Compound, Space group, System, Functional, Remark, Result
MgO, Fm-3m, "Au on Mg's site, in its lowest form at each charge", hybrid DFT (HSE06), not checked against measurements, "ΔE^f (q = -1, EF = Ev, hydrostatic, ΔV/V0 = -1.5%) 232 meV; ΔE^f (q = -1, EF = Ev, hydrostatic, ΔV/V0 = +1.5%) -224 meV; formation energy shift for q = -1 at EF = EV under -2% in-plane biaxial strain on (001), energetically preferred orientation 360 meV; formation energy shift for q = -1 at EF = EV under +2% in-plane biaxial strain on (001), energetically preferred orientation -466 meV; formation energy at -1% strain under [110] uniaxial stress relative to the unstrained crystal, charge state -1, energetically most favourable orientation, Fermi level at the valence band maximum 63 meV; formation energy at +1% strain under [110] uniaxial stress relative to the unstrained crystal, charge state -1, energetically most favourable orientation, Fermi level at the valence band maximum -147 meV"
layered hexagonal (held flat) ZnO with Cd on 25% of the cation sites, -, "stress-free, one quasi-random Zn36Cd12O48 cell", r²SCAN+rVV10, -, effective coordination number of zinc 4.3; average bond length of Zn 2.029 angstrom; effective coordination number of cadmium 4.8; average bond length of Cd 2.223 angstrom; effective coordination number of oxygen 4.2; average bond length of O 2.066 angstrom